Computed values

When bis(ethylcyclopentadienyl)ruthenium adsorbed on a full inhibitor layer of HCOOH (bound by HCOOH + OH* → CHO2* + H2O; 1.4 per nm²) on methylated amorphous SiO2 with 2.8 Si-CH3/nm² and 1.4 OH/nm² (model of SiOCH) (1.45 nm² surface unit cell) is calculated with transition-state theory on rev-vdW-DF2//r2SCAN+rVV10 (remark: not checked against measurements; one patch of a glass that a learned potential made; the slab may have a lower form; with estimated vibrations), the lg(k_des/s⁻¹), molecular desorption, T = 150 °C is 12.3.

We ran transition-state theory on optB88-vdW//r2SCAN+rVV10 on tricarbonyl(2,3-dimethylbutadiene)ruthenium adsorbed on a full inhibitor layer of butylphosphonic acid (bound by BuPO3H2 → PC4H10O3* + ½ H2; 5.6 per nm²) on clean TiN(100) (1.78 nm² surface unit cell) (remark: not checked against measurements; with estimated vibrations) and found that its lg(k_des/s⁻¹), molecular desorption, T = 150 °C is 12.5.

We ran transition-state theory on r2SCAN+rVV10 on tricarbonyl(trimethylenemethane)ruthenium adsorbed on a full inhibitor layer of trimethoxy(propyl)silane (bound by Si(nPr)(OMe)3 → SiC6H15O3* + ½ H2; 1.9 per nm²) on bare Ru(0001) (1.57 nm² cell) (remark: not checked against measurements; with estimated vibrations) and found that its lg(k_des/s⁻¹), molecular desorption, T = 150 °C is 12.3.

When tetrakis(dimethylamido)hafnium adsorbed on a full inhibitor layer of dichlorodimethylsilane (bound by SiMe2Cl2 + H* → SiC2H6Cl* + HCl; 2.6 per nm²) on non-crystalline Si3N4 with 4.3 surface NH2 and 4.3 surface NH per square nanometer (1.16 nm² surface unit cell) is calculated with transition-state theory on rev-vdW-DF2//r2SCAN+rVV10 (remark: not checked against measurements; one patch of a glass that a learned potential made; the slab has a lower form; with estimated vibrations), the lg(k_des/s⁻¹), molecular desorption, T = 150 °C is 12.4.

We ran transition-state theory on ωB97M-V//r2SCAN+rVV10 on H2 adsorbed on a full inhibitor layer of trimethoxy(propyl)silane (bound by Si(nPr)(OMe)3 + H* → SiC5H13O2* + CH4O; 2.5 per nm²) on a-HfO2 slab with 6.7 surface OH per nm² (1.19 nm² surface unit cell) (remark: r2SCAN+rVV10 missed its lab check on layers' densities and losses; one patch of a glass that a learned potential made; the reference surface relaxed to a lower form) and found that its lg(k_des/s⁻¹), molecular desorption, T = 150 °C is 11.9, its lg(k_des/s⁻¹), molecular desorption, T = 250 °C is 11.9, its lg(k_des/s⁻¹), molecular desorption, T = 350 °C is 11.8 and its lg(k_des/s⁻¹), molecular desorption, T = 450 °C is 11.7.

We ran transition-state theory on ωB97M-V//r2SCAN+rVV10 on HfCl4 adsorbed on Cl-terminated Si(100)-(2×1), one Cl per surface dimer atom (1.18 nm² surface unit cell) (remark: not checked against measurements) and found that its lg(k_des/s⁻¹), molecular desorption, T = 150 °C is 12.9.

We ran transition-state theory on r2SCAN+rVV10 on tetrakis(tert-butoxo)hafnium adsorbed on a full inhibitor layer of butylphosphonic acid (bound by BuPO3H2 → PC4H10O3* + ½ H2; 5.4 per nm²), less one molecule per cell, on clean Cu(111) (1.48 nm² surface unit cell) (remark: not checked against measurements; the reference layer relaxed to a lower form; with estimated vibrations) and found that its lg(k_des/s⁻¹), molecular desorption, T = 150 °C is 12.9.

When bis(tert-butylimido)bis(dimethylamido)molybdenum adsorbed on a full inhibitor layer of acetic acid (bound by AcOH → C2H3O2* + ½ H2; 7.4 per nm²) on clean W(110) (1.48 nm² surface unit cell) is calculated with transition-state theory on r2SCAN+rVV10 (remark: not checked against measurements; with estimated vibrations), the lg(k_des/s⁻¹), molecular desorption, T = 150 °C is 12.8.